| formula | symmetry | functional | volume per atom [Å^3/atom] |
|---|---|---|---|
| tetragonal CuGaMg2Te4 | I-42m | DFT (r2SCAN) | 30.5 |